First-principles data

ZrCo2Al [Fm-3m] by GGA-PBEsol => density of states within about 0.4 eV of the Fermi level 0.602 states/eV per atom, spin polarisation near the Fermi level 31.36 %, largest spin moment on one atom 0.559 μB
Zr2Ta2AlC3 [P3m1], neutral Al vacancy (next to 6 Al and 6 Zr), 48-atom cell by r2SCAN+SOC => density of states within about 0.4 eV of the Fermi level 0.397 states/eV per atom
orthorhombic YRhGa [Pnma, orthorhombic], neutral Ga antisite on the Rh site, 24-site supercell by HSE12s => density of states within about 0.4 eV of the Fermi level 0.429 states/eV per atom
trigonal Y$_2$ZnGa$_3$ [P3m1, trigonal], neutral vacant Y site (site 1 of 2), 24-site supercell by HSE06 => density of states within about 0.4 eV of the Fermi level 0.268 states/eV per atom
monoclinic ScZrFeSi$_2$ [C2/m, monoclinic] by HSE12s => density of states within about 0.4 eV of the Fermi level 0.446 states/eV per atom
ScNi2Ge3 [Fmmm], Pt substituting for Ni (5-fold site), 1 in 8 by HSE12s => density of states within about 0.4 eV of the Fermi level 0.355 states/eV per atom
orthorhombic Nb$_2$Mo$_3$Si$_{10}$ [Fmmm, orthorhombic] by GGA-PBEsol => density of states within about 0.4 eV of the Fermi level 0.246 states/eV per atom, shear modulus (Hill average) 162.2 GPa, Young's modulus (Hill average) 384.4 GPa, Poisson's ratio (Hill average) 0.185, longitudinal speed of sound in a polycrystal 8.311 km/s, transverse speed of sound in a polycrystal 5.165 km/s
monoclinic Sc$_4$GeAsTe$_2$ [P2/m, monoclinic], neutral vacant Ge site, 32-site supercell by r²SCAN => density of states within about 0.4 eV of the Fermi level 0.425 states/eV per atom
hexagonal Nb$_2$GaN [P6$_3$/mmc, hexagonal], Zn-for-Ga substitution, 25% Zn doping by r²SCAN (remark: doubtful: it relaxed to a cell whose proportions differ from the given one's by over 8%) => density of states within about 0.4 eV of the Fermi level 0.439 states/eV per atom
cubic Ra$_2$ScPtO$_6$ [Fm$\bar{3}$m, cubic] by r2SCAN+rVV10 => density of states within about 0.4 eV of the Fermi level 0.552 states/eV per atom
monoclinic NbWSe$_4$ [Cm, monoclinic] by LAK => density of states within about 0.4 eV of the Fermi level 0.391 states/eV per atom
La2Ru3CoGa4 [P-4m2] by r²SCAN => density of states within about 0.4 eV of the Fermi level 0.666 states/eV per atom
TiAl3-type Pd$_3$In, Zr-for-In substitution, 1/8 substitution by HSE06 => density of states within about 0.4 eV of the Fermi level 0.276 states/eV per atom
tetragonal Ca$_2$Pt$_4$Zn$_3$Ga [P$\bar{4}$m2, tetragonal] by HSE06 => density of states within about 0.4 eV of the Fermi level 0.268 states/eV per atom
tetragonal Pd$_{15}$AuIn$_4$ [P4/mmm, tetragonal], neutral vacant Pd site (site 1 of 6), 40-site supercell by r²SCAN => density of states within about 0.4 eV of the Fermi level 0.734 states/eV per atom
orthorhombic TiW$_2$NbO$_8$ [Pmm2, orthorhombic] by optB86b-vdW => density of states within about 0.4 eV of the Fermi level 0.451 states/eV per atom